Simulation summary

rev-vdW-DF2 run on Co(CH2CCH2)(CO) adsorbed on Co(0001) finished: shortest Co_ads–Co_surf distance = 2.31 Å, shortest adsorbate-to-substrate C–Co bond distance = 1.87 Å, d_max(Co-C) within the adsorbate = 2.33 Å, longest C-C bond length in the adsorbate = 1.48 Å, internal Co-O bond length of the adsorbate = 1.97 Å, internal C-O bond length of the adsorbate = 1.26 Å
rev-vdW-DF2 run on Co(CH3N(CH3)CH2CHN(CH3)CH3) adsorbed on Al/Co-terminated CoAl(110) finished: shortest Co_ads–Co_surf distance = 2.20 Å, shortest adsorbate-to-substrate Co–Al bond distance = 2.54 Å, shortest adsorbate-to-substrate N–Al bond distance = 2.40 Å, internal Co-N bond length of the adsorbate = 1.97 Å, d_max(C-N) within the adsorbate = 1.48 Å, internal Co-C bond length of the adsorbate = 1.92 Å